the aqueous cleavage of the Al-O bond of Al(OH)2(H2O)-OSi(OH)3 (a cluster model of a silicate of Al) by H2O2 (keeping its O-O bond), 3 further explicit waters, etchant at 1 mol/L, an alternative to the lowest path found, a path on which the metal first binds the new group by LC-ωPBE-D3(BJ)/SMD//B3LYP-D4 (remark: this method missed its lab check; the metal has fewer neighbors than in many solids, so may react far more easily than its film; the metal may hold too few waters; ωB97M-V's barriers on metals are below measured ones; forms with a further bridge, which can be much lower, were left out) → Gibbs free energy barrier at 25 °C (largest rise from the reactants or any preceding minimum) 59.3 kJ/mol
polar orthorhombic (Pca21) Hf0.5Zr0.5O2 with Al on 6.25% of the cation sites, Ge on 3.12% of the cation sites and compensating vacancies on 1.56% of the O sites, stress-free, one quasi-random Zr15Hf14Al2GeO63 cell, uniform polarization reversal with the polar and spacer layers swapping roles by HSE06 on r2SCAN+rVV10 geometries (remark: not checked against measurements) → polarization switching barrier 28.2 meV per formula unit
gas-phase dissociative ionization e⁻ + HfCp2F → HfCp2⁺ + F + 2 e⁻ by ωB97M-V//ωB97X-D3(BJ) (remark: not checked against measurements) → thermochemical reaction threshold ΔE(0 K) 12.11 eV
ruthenium in P6$_{3}$/mmc, hexagonal, Cl$_{i}$ center by r2SCAN → relaxation volume V$_{rel}$ calculated with a supercell of 216 lattice sites 19.7 Å^3, shortest defect–Ru distance 2.11 Å, Bader charge on the Cl point-defect atom -0.64 e
amorphous phase of InGaZnO$_{4}$, reaction Ga-O + HF → Ga-F + H-O of one molecule with one Ga-O bond, at one 1.91 Å bond picked for a low transition state, with the attacked Ga bonded to 5 O, and the leaving O to 2 Ga and 1 In at angles of 104° and 105° to the bond, in the product by r2SCAN+rVV10 (remark: a learned potential made the glass; other bonds change too; the molecule falls apart with no barrier) → d(Ga–O) between the attacked and leaving atoms 2.85 Å, Ga···F separation of the attacked centre and the guest molecule's F 2.28 Å, distance between the F of the molecule and the transferred H 1.49 Å, distance between the leaving O and the transferred H 1.00 Å
the reaction Al(CH3CH(CH2)CH3)3I* → Al(CH3CH(CH2)CH3)3* + I* on Al-terminated θ-CuAl2(001) by optB88-vdW//rev-vdW-DF2 (remark: this method puts whole depositions too far uphill) → ΔE$_{r}$ (each adsorbed species calculated separately) 0.04 eV
an isolated pair of neutral Nb and Cd atoms, lowest electronic state found, positive if the Cd end is positive by scalar-relativistic r2SCAN → dipole moment at a separation of 1.3 Å -2.51 D, dipole moment at a separation of 1.4 Å -2.41 D, dipole moment at a separation of 1.5 Å -2.25 D, dipole moment at a separation of 1.6 Å -2.11 D, dipole moment at a separation of 1.8 Å -1.72 D, dipole moment at a separation of 2 Å -1.13 D
Bi$_{2}$Pd$_{2}$Sr in P4/nmm, tetragonal, r2SCAN-relaxed structure by LAK (remark: without dispersion, so weakly bound layers or chains may lie too far apart) → average Fermi velocity 6.21 ×10⁵ m/s
reaction AlCpI2* → AlCpI* + I* on Al-terminated Al3Ta(110) by harmonic transition-state theory on optB88-vdW//rev-vdW-DF2 (remark: the same calculation in rev-vdW-DF2 missed its lab check on barriers) → decadic logarithm of the forward rate coefficient in s⁻¹ at 200 °C 10.3, decadic logarithm of the forward rate coefficient in s⁻¹ at 300 °C 10.7, decadic logarithm of the forward rate coefficient in s⁻¹ at 400 °C 11.0, base-10 logarithm of the per-site reverse rate constant in s⁻¹ at 300 °C and unit coverages 12.6, log10 of the reactive sticking probability at 300 °C 0.0
amorphous In-Ga-Zn oxide (In:Ga:Zn = 2:1:1), Ga atom (bonded to 4 O; 3.66 Å from the defect) at interstitial H (charge +1; as a hydroxyl; nearest metals In at 2.4 Å, In at 2.5 Å, Ga at 2.6 Å, In at 2.8 Å and In at 3.0 Å) by r2SCAN (remark: such values missed their lab check; a learned potential made the glass) → nuclear quadrupole coupling constant C_Q of ⁷¹Ga 21.6 MHz, EFG asymmetry parameter η 0.43
the gas-phase ligand exchange AlH(CH3)2 + BCl3 → AlH(CH3)Cl + BCl2CH3 by ωB97X-D3(BJ) → 298 K reaction entropy at 1 bar 9.4 J/(mol K), ZPE contribution to the enthalpy of reaction 5.1 kJ/mol
Si(100)-(2×1), with one H on each dimer atom, etch step (*O)(*Si)(*SiH)SiH + HCl(g) → (*Si)(*SiH)SiHCl + *OH (HCl breaking the Si-O back bond; O inserted in one of its back bonds), 1.18 nm² cell by transition-state theory on r2SCAN+rVV10 (remark: this method missed its lab check on barriers) → log10(r/s⁻¹) for barrier crossing per vacant site from the gas at 1 Torr and 25 °C -11.1, log10(r/s⁻¹) for barrier crossing per vacant site from the gas at 1 Torr and 250 °C -5.3, log10(r/s⁻¹) for barrier crossing per vacant site from the gas at 1 Torr and 600 °C -2.1, log10 of the elementary-step rate constant in s⁻¹ from the adsorbed state at T = 25 °C -6.1, log10 of the elementary-step rate constant in s⁻¹ from the adsorbed state at T = 250 °C 1.6, log10 of the elementary-step rate constant in s⁻¹ from the adsorbed state at T = 600 °C 5.6